We ran r2SCAN+rVV10 with dielectric-dependent hybrid r2SCAN band edges on tetragonal ZnGeAs₂(110)/tetragonal ZnSiAs₂(110) (remark: not checked against measurements) and found that its valence offset (film less substrate) is 0.27 eV and its conduction offset (film less substrate) is -0.53 eV.